DFT results

ScFeSi (scandium iron silicide) (space group I4/mmm) | HSE06 (remark: doubtful: it includes the strain energy of another functional's geometry) | E<sub>form</sub>: -0.3 eV atom⁻¹